Compound; Space group; Case; Theory; Remark; Result
HfTaSe₄; -; ultrathin sheet; MS2; doubtful; density of states within about 0.4 eV of the Fermi level 0.382 states/eV per atom
SnBi₂Se₃; Immm; -; GGA-PBE; -; density of states within about 0.4 eV of the Fermi level 0.474 states/eV per atom
Heusler MnCo2Si; Fm-3m; Zn substituting for Si, 1 in 8; GGA-PBEsol; -; "density of states within about 0.4 eV of the Fermi level 0.402 states/eV per atom; net spin moment of the cell 38 μB; largest spin moment on one atom 2.895 μB"
Ru₂Pt; Immm; substitutional nickel impurity at the ruthenium site, 1 of 18 replaced; GGA-PBE; -; density of states within about 0.4 eV of the Fermi level 1.006 states/eV per atom
La₂RuMnSi₂; P4̄m2; -; GGA-PBEsol; -; "density of states within about 0.4 eV of the Fermi level 0.733 states/eV per atom; spin polarisation near the Fermi level -37.27 %; largest spin moment on one atom 2.836 μB"
LiLa₃Ag₄; Im3̄m; -; PW91; -; density of states within about 0.4 eV of the Fermi level 0.892 states/eV per atom
rock-salt InSb; Fm-3m; -; GGA-PBE; doubtful; density of states within about 0.4 eV of the Fermi level 0.573 states/eV per atom
Ga₂AlN₂As; P3m1; -; GGA-PBEsol; -; density of states within about 0.4 eV of the Fermi level 0.173 states/eV per atom
orthorhombic YTiO₃; -; -; LDA; -; density of states within about 0.4 eV of the Fermi level 0.526 states/eV per atom
Cu₃Co₃S₄Se₂; P3m1; -; rVV10; -; "density of states within about 0.4 eV of the Fermi level 0.722 states/eV per atom; spin polarisation near the Fermi level -6.81 %; largest spin moment on one atom 0.646 μB"
TaNbC₂; P4/mmm; substitutional titanium impurity at the niobium site, 1 of 8 replaced; GGA-PBEsol; -; density of states within about 0.4 eV of the Fermi level 0.339 states/eV per atom
HfZr2TiSi4; Pm; Ta substituting for Zr (site 1 of 2), 25% Ta; LAK; -; density of states within about 0.4 eV of the Fermi level 0.317 states/eV per atom
Hf2ZrTa3N6; P3m1; Nb substituting for Ta (site 3 of 3), 8.33% Nb; GGA-PBEsol; -; density of states within about 0.4 eV of the Fermi level 0.298 states/eV per atom
palladium diarsenide (PdAs₂); I4/mmm; neutral arsenic self-interstitial, supercell of 27 atoms; TPSS; -; density of states within about 0.4 eV of the Fermi level 0.397 states/eV per atom
GeSi₃C₆; Cm; -; GFN1-xTB (tight binding); -; density of states within about 0.4 eV of the Fermi level 0.181 states/eV per atom
GST-124 (GeSb₂Te₄); R3̄m; neutral tellurium vacancy (next to 3 Sb and 3 Te), supercell of 28 atoms; GGA-PBE; -; density of states within about 0.4 eV of the Fermi level 0.540 states/eV per atom